Simulation summary

| Compound | Symmetry | System | Theory | Remark | Result | experimental value |
|---|---|---|---|---|---|---|
| Pd2PtTi | P4/mmm, no. 123 | - | r2SCAN | - | resistivity from phonons at 300 K (in the basal plane) 11.40 μΩ cm; resistivity from phonons at 300 K (along c) 10.95 μΩ cm; electron-phonon coupling constant λ 0.072; electrons' mean free path at 300 K 49.03 nm | - |
| ThSi2-type BaGe2 | - | - | r2SCAN | - | resistivity from phonons at 300 K (in the basal plane) 97.70 μΩ cm; resistivity from phonons at 300 K (along c) 173.3 μΩ cm; electron-phonon coupling constant λ 0.869; electrons' mean free path at 300 K 3.033 nm | - |
| Al4Ta2Zr | I4/mmm, no. 139 | - | r2SCAN | doubtful | resistivity from phonons at 300 K (in the basal plane) 39.32 μΩ cm; electron-phonon coupling constant λ 0.168; electrons' mean free path at 300 K 14.20 nm | - |
| AgCuTi4 | P4/mmm, no. 123 | lattice parameters set to Ti4AuAg values | r2SCAN | - | resistivity from phonons at 300 K (in the basal plane) 43.84 μΩ cm; resistivity from phonons at 300 K (along c) 58.39 μΩ cm; electron-phonon coupling constant λ 0.350; electrons' mean free path at 300 K 4.719 nm | - |
| InS2Ta | P-6m2, no. 187 | ε_[0001] = +1.2%, uniaxial | r2SCAN | - | resistivity from phonons at 300 K (in the basal plane) 37.71 μΩ cm; resistivity from phonons at 300 K (along c) 58.09 μΩ cm; electron-phonon coupling constant λ 0.581; electrons' mean free path at 300 K 5.825 nm | - |
| GePRu2Sr | I4mm, no. 107 | - | r2SCAN | - | resistivity from phonons at 300 K (in the basal plane) 25.02 μΩ cm; resistivity from phonons at 300 K (along c) 19.04 μΩ cm; electron-phonon coupling constant λ 0.312; electrons' mean free path at 300 K 7.749 nm | - |
| SrAgCuSi2 | I-4m2 | - | r2SCAN | - | resistivity from phonons at 300 K (in the basal plane) 13.83 μΩ cm; resistivity from phonons at 300 K (along c) 9.146 μΩ cm; electron-phonon coupling constant λ 0.322; electrons' mean free path at 300 K 12.03 nm | - |
| MoSb2Ti5 | P-4m2, no. 115 | - | r2SCAN | doubtful | resistivity from phonons at 300 K (in the basal plane) 125.2 μΩ cm; resistivity from phonons at 300 K (along c) 174.1 μΩ cm; electron-phonon coupling constant λ 1.363; electrons' mean free path at 300 K 0.861 nm | - |
| bcc Na | - | -2.25% equibiaxial strain in (111), other strain components zero | PBEsol | - | resistivity from phonons at 300 K (in the basal plane) 2.993 μΩ cm; resistivity from phonons at 300 K (along c) 3.146 μΩ cm; electron-phonon coupling constant λ 0.172; electrons' mean free path at 300 K 44.49 nm | unstrained Na (Im-3m): electron–phonon coupling constant = 0.16 (empirical, from tunnelling, Tc and specific heat); unstrained Na (bcc, Im-3m): resistivity = 4.75 μΩ cm, resistivity = 4.6 μΩ cm (293 K) |
| GeTiZr | P-62m, no. 189 | - | r2SCAN | - | resistivity from phonons at 300 K (in the basal plane) 85.60 μΩ cm; resistivity from phonons at 300 K (along c) 19.10 μΩ cm; electron-phonon coupling constant λ 0.206; electrons' mean free path at 300 K 6.503 nm | - |
| Au6In | P4/mmm, no. 123 | lattice parameters set to Au6Ag values | r2SCAN | - | resistivity from phonons at 300 K (in the basal plane) 12.08 μΩ cm; resistivity from phonons at 300 K (along c) 11.33 μΩ cm; electron-phonon coupling constant λ 0.424; electrons' mean free path at 300 K 11.46 nm | - |
| YAg2In4 | P4/mmm | on the lattice of ScAg2In4 | r2SCAN | - | resistivity from phonons at 300 K (in the basal plane) 16.37 μΩ cm; resistivity from phonons at 300 K (along c) 24.69 μΩ cm; electron-phonon coupling constant λ 0.423; electrons' mean free path at 300 K 9.463 nm | - |
| TiVZn4 | P4/mmm, no. 123 | - | r2SCAN | - | resistivity from phonons at 300 K (in the basal plane) 13.60 μΩ cm; resistivity from phonons at 300 K (along c) 23.55 μΩ cm; electron-phonon coupling constant λ 0.319; electrons' mean free path at 300 K 8.132 nm | - |
| CuSbSr | P-6m2, no. 187 | - | r2SCAN | doubtful | resistivity from phonons at 300 K (in the basal plane) 56.24 μΩ cm; resistivity from phonons at 300 K (along c) 97.38 μΩ cm; electron-phonon coupling constant λ 0.155; electrons' mean free path at 300 K 11.42 nm | - |
| ZrInGa2 | I-4m2 | on the lattice of ZrInAl2 | PBEsol | - | resistivity from phonons at 300 K (in the basal plane) 13.23 μΩ cm; resistivity from phonons at 300 K (along c) 13.77 μΩ cm; electron-phonon coupling constant λ 0.254; electrons' mean free path at 300 K 12.73 nm | - |
| In2Ti5W | I4/mmm, no. 139 | - | r2SCAN | - | resistivity from phonons at 300 K (in the basal plane) 75.86 μΩ cm; resistivity from phonons at 300 K (along c) 153.4 μΩ cm; electron-phonon coupling constant λ 0.908; electrons' mean free path at 300 K 1.571 nm | - |
| AlTaZn | P4/nmm, no. 129 | - | r2SCAN | - | resistivity from phonons at 300 K (in the basal plane) 17.12 μΩ cm; resistivity from phonons at 300 K (along c) 40.45 μΩ cm; electron-phonon coupling constant λ 0.472; electrons' mean free path at 300 K 6.380 nm | - |
| hexagonal PZr | - | - | PBEsol | - | resistivity from phonons at 300 K (in the basal plane) 21.52 μΩ cm; resistivity from phonons at 300 K (along c) 32.98 μΩ cm; electron-phonon coupling constant λ 0.210; electrons' mean free path at 300 K 11.49 nm | - |
| TaV2W3C3 | P3m1 | on the lattice of TaNb2W3C3 | r2SCAN | - | resistivity from phonons at 300 K (in the basal plane) 20.82 μΩ cm; resistivity from phonons at 300 K (along c) 24.54 μΩ cm; electron-phonon coupling constant λ 0.400; electrons' mean free path at 300 K 5.846 nm | - |
| Cu2NbZn3 | P4/mmm, no. 123 | - | r2SCAN | - | resistivity from phonons at 300 K (in the basal plane) 9.544 μΩ cm; resistivity from phonons at 300 K (along c) 15.67 μΩ cm; electron-phonon coupling constant λ 0.397; electrons' mean free path at 300 K 9.612 nm | - |
| Ta2VW | P4/mmm, no. 123 | - | r2SCAN | - | resistivity from phonons at 300 K (in the basal plane) 13.80 μΩ cm; resistivity from phonons at 300 K (along c) 13.88 μΩ cm; electron-phonon coupling constant λ 0.756; electrons' mean free path at 300 K 4.240 nm | - |
| Al2CuRu | P63mc, no. 186 | - | r2SCAN | - | resistivity from phonons at 300 K (in the basal plane) 20.78 μΩ cm; resistivity from phonons at 300 K (along c) 33.50 μΩ cm; electron-phonon coupling constant λ 0.550; electrons' mean free path at 300 K 5.521 nm | - |
| CuSn3Sr | I4mm, no. 107 | lattice parameters set to SrCuGe3 values | PBEsol | - | resistivity from phonons at 300 K (in the basal plane) 9.647 μΩ cm; resistivity from phonons at 300 K (along c) 43.33 μΩ cm; electron-phonon coupling constant λ 0.280; electrons' mean free path at 300 K 16.85 nm | - |
| CaNNi | P42/mmc, no. 131 | - | PBEsol | - | resistivity from phonons at 300 K (in the basal plane) 2.775 μΩ cm; resistivity from phonons at 300 K (along c) 101.1 μΩ cm; electron-phonon coupling constant λ 0.071; electrons' mean free path at 300 K 33.25 nm | - |